First-principles data

At the r2SCAN level, an atomically thin sheet of VTiHfSe$_{6}$ [Cm] (1 layer) shows a calculated band-gap energy of 0.00 eV.

At the r2SCAN level, CuNiSrSi(11-20) surface [P-6m2] (6.1 Å film) shows an average nearest-neighbor distance of 2.481 Å, a film thickness t from the outermost nuclear positions of 5.169 Å and a shortest interatomic distance d$_{min}$ of 2.241 Å.

According to HSE06, InPd$_{6}$La$_{2}$(10-11) surface [P-3m1] (15.5 Å film) has a calculated band-gap energy of 0.00 eV.

According to PBEsol, Ga at the Al position (next to 9 Al and 3 Ni) in nickel monoaluminide [P-3m1] (1 in 27) has a substitution energy E$_{sub}$ of 0.18 eV.

According to optB86b-vdW, Ca at the Sn position in ilmenite cadmium metastannate (1 in 8) has a total spin magnetic moment of the cell of 1.998 Bohr magnetons and a maximum local spin moment of 0.151 Bohr magnetons.

According to BEEF-vdW, Ga$_{2}$RuSc$_{6}$(10-10) surface [P-62m] (19.8 Å film) has a mean density of states in a window of roughly ±0.2 eV centred on E$_{F}$ of 1.331 states/eV per atom.

At the BEEF-vdW level, Hf$_{3}$SiC(110) surface [Cmcm] (9.7 Å film) (remark: doubtful: it includes the strain energy of another functional's geometry) shows a surface energy γ of 2.56 J m-2.

At the PBEsol level, MgZnAgF5 [Cmc21] shows a compression modulus of 74 GPa.

According to HISS, an atomically thin sheet of TeSe$_{2}$ [R-3m] (1 layer) has an IP of 6.00 eV.

According to r2SCAN+D3(BJ), Sc$_{5}$Y$_{3}$N$_{8}$ [P2/m] has a calculated largest energy gap near the Fermi level of 0.364 eV and a calculated HOMO-LUMO gap of 0.364 eV.

According to r2SCAN, TiAl [P3m1] has a mean density of states in a window of roughly ±0.4 eV centred on E$_{F}$ of 0.818 states/eV per atom.

At the r2SCAN level, the neutral Nb self-interstitial in WVNb$_{2}$C$_{3}$ [R3m] (28-atom cell) (remark: doubtful: a label or description may not fit the structure that was computed) shows a maximum atomic displacement in the host lattice of 2.639 Å.